Computed values

| crystal | theory | density [g/cm³] | energy above competing phases [meV/atom] | cohesive energy [eV/atom] | observed |
|---|---|---|---|---|---|
| lacroixite (NaAlPO4F) | r²SCAN | 3.32 | -22 | 5.48 | density 3.29 g/cm³ (lacroixite, monoclinic) |